DFT results

Task: estimate the scalar-relativistic r2SCAN result for the sodium–aluminum neutral-atom pair in isolation (energetically lowest electronic state obtained).
Answer: HOMO eigenvalue at an interatomic distance of 2.4 Å -3.15 eV and HOMO eigenvalue at an interatomic distance of 2.6 Å -3.02 eV

Q: What does scalar-relativistic r2SCAN give for the scandium–selenium neutral-atom pair in isolation (energetically lowest electronic state obtained)?
A: The HOMO eigenvalue at an interatomic distance of 1.2 Å is -2.43 eV, the HOMO eigenvalue at an interatomic distance of 1.3 Å is -3.20 eV, the HOMO eigenvalue at an interatomic distance of 1.4 Å is -2.69 eV, the HOMO eigenvalue at an interatomic distance of 1.5 Å is -3.89 eV, the HOMO eigenvalue at an interatomic distance of 1.6 Å is -3.85 eV and the HOMO eigenvalue at an interatomic distance of 1.8 Å is -3.98 eV.

Task: estimate the scalar-relativistic r2SCAN result for an isolated pair of neutral N and Pt atoms (lowest electronic state found).
Answer: HOMO eigenvalue at an interatomic distance of 0.5 Å -4.96 eV, HOMO eigenvalue at an interatomic distance of 0.6 Å -4.46 eV, HOMO eigenvalue at an interatomic distance of 0.7 Å -3.83 eV, HOMO eigenvalue at an interatomic distance of 0.8 Å -3.59 eV, HOMO eigenvalue at an interatomic distance of 0.9 Å -3.51 eV and HOMO eigenvalue at an interatomic distance of 1 Å -3.57 eV

Task: estimate the scalar-relativistic r2SCAN result for the hydrogen–silver neutral-atom pair in isolation (energetically lowest electronic state obtained).
Answer: HOMO eigenvalue at an interatomic distance of 0.25 Å -5.73 eV, HOMO eigenvalue at an interatomic distance of 0.3 Å -5.73 eV, HOMO eigenvalue at an interatomic distance of 0.35 Å -5.74 eV, HOMO eigenvalue at an interatomic distance of 0.4 Å -5.75 eV, HOMO eigenvalue at an interatomic distance of 0.45 Å -5.76 eV and HOMO eigenvalue at an interatomic distance of 0.5 Å -5.78 eV

Q: What does scalar-relativistic r2SCAN give for the Sr–Sr pair (neutral atoms, isolated) (energetically lowest electronic state obtained)?
A: The HOMO eigenvalue at an interatomic distance of 0.3 Å is -4.01 eV, the HOMO eigenvalue at an interatomic distance of 0.35 Å is -6.21 eV, the HOMO eigenvalue at an interatomic distance of 0.4 Å is -5.73 eV, the HOMO eigenvalue at an interatomic distance of 0.45 Å is -5.23 eV, the HOMO eigenvalue at an interatomic distance of 0.5 Å is -3.92 eV and the HOMO eigenvalue at an interatomic distance of 0.6 Å is -3.54 eV.

Task: estimate the scalar-relativistic r2SCAN result for the cobalt–thallium neutral-atom pair in isolation (energetically lowest electronic state obtained).
Answer: HOMO eigenvalue at an interatomic distance of 1.4 Å -4.18 eV, HOMO eigenvalue at an interatomic distance of 1.5 Å -3.56 eV, HOMO eigenvalue at an interatomic distance of 1.6 Å -4.16 eV, HOMO eigenvalue at an interatomic distance of 1.8 Å -4.08 eV, HOMO eigenvalue at an interatomic distance of 2 Å -4.19 eV and HOMO eigenvalue at an interatomic distance of 2.2 Å -4.25 eV

Q: What does scalar-relativistic r2SCAN give for an isolated pair of neutral Ar atoms (lowest electronic state found)?
A: The HOMO eigenvalue at an interatomic distance of 1.6 Å is -3.06 eV, the HOMO eigenvalue at an interatomic distance of 1.8 Å is -4.92 eV, the HOMO eigenvalue at an interatomic distance of 2 Å is -6.58 eV, the HOMO eigenvalue at an interatomic distance of 2.2 Å is -7.83 eV, the HOMO eigenvalue at an interatomic distance of 2.4 Å is -8.71 eV and the HOMO eigenvalue at an interatomic distance of 2.6 Å is -9.33 eV.

Q: What does scalar-relativistic r2SCAN give for the carbon–arsenic neutral-atom pair in isolation (energetically lowest electronic state obtained)?
A: The HOMO eigenvalue at an interatomic distance of 1.5 Å is -7.43 eV.

Task: estimate the scalar-relativistic r2SCAN result for the krypton–indium neutral-atom pair in isolation (energetically lowest electronic state obtained).
Answer: HOMO eigenvalue at an interatomic distance of 3.5 Å -2.99 eV

Task: estimate the scalar-relativistic r2SCAN result for the aluminum–zirconium neutral-atom pair in isolation (energetically lowest electronic state obtained).
Answer: HOMO eigenvalue at an interatomic distance of 1.1 Å -3.20 eV, HOMO eigenvalue at an interatomic distance of 1.2 Å -3.49 eV, HOMO eigenvalue at an interatomic distance of 1.3 Å -3.20 eV, HOMO eigenvalue at an interatomic distance of 1.4 Å -3.04 eV, HOMO eigenvalue at an interatomic distance of 1.5 Å -2.94 eV and HOMO eigenvalue at an interatomic distance of 1.6 Å -3.62 eV

Task: estimate the scalar-relativistic r2SCAN result for the aluminum–mercury neutral-atom pair in isolation (energetically lowest electronic state obtained).
Answer: HOMO eigenvalue at an interatomic distance of 1.2 Å -5.00 eV, HOMO eigenvalue at an interatomic distance of 1.3 Å -4.62 eV, HOMO eigenvalue at an interatomic distance of 1.4 Å -4.46 eV, HOMO eigenvalue at an interatomic distance of 1.5 Å -4.33 eV, HOMO eigenvalue at an interatomic distance of 1.6 Å -4.24 eV and HOMO eigenvalue at an interatomic distance of 1.8 Å -4.07 eV

Q: What does scalar-relativistic r2SCAN give for an isolated pair of neutral He and Mg atoms (lowest electronic state found)?
A: The HOMO eigenvalue at an interatomic distance of 3.25 Å is -4.75 eV.

Q: What does scalar-relativistic r2SCAN give for the germanium–niobium neutral-atom pair in isolation (energetically lowest electronic state obtained)?
A: The HOMO eigenvalue at an interatomic distance of 2.2 Å is -4.55 eV.

Task: estimate the scalar-relativistic r2SCAN result for the manganese–zirconium neutral-atom pair in isolation (energetically lowest electronic state obtained).
Answer: HOMO eigenvalue at an interatomic distance of 2 Å -3.41 eV

Q: What does scalar-relativistic r2SCAN give for the nitrogen–chromium neutral-atom pair in isolation (energetically lowest electronic state obtained)?
A: The HOMO eigenvalue at an interatomic distance of 0.1 Å is -3.60 eV, the HOMO eigenvalue at an interatomic distance of 0.125 Å is -3.33 eV, the HOMO eigenvalue at an interatomic distance of 0.15 Å is -3.16 eV, the HOMO eigenvalue at an interatomic distance of 0.2 Å is -2.97 eV, the HOMO eigenvalue at an interatomic distance of 0.25 Å is -2.88 eV and the HOMO eigenvalue at an interatomic distance of 0.3 Å is -2.86 eV.

Task: estimate the scalar-relativistic r2SCAN result for the krypton–tin neutral-atom pair in isolation (energetically lowest electronic state obtained).
Answer: HOMO eigenvalue at an interatomic distance of 0.3 Å -4.29 eV, HOMO eigenvalue at an interatomic distance of 0.35 Å -3.15 eV, HOMO eigenvalue at an interatomic distance of 0.4 Å -2.70 eV, HOMO eigenvalue at an interatomic distance of 0.45 Å -3.09 eV, HOMO eigenvalue at an interatomic distance of 0.5 Å -3.54 eV and HOMO eigenvalue at an interatomic distance of 0.6 Å -3.36 eV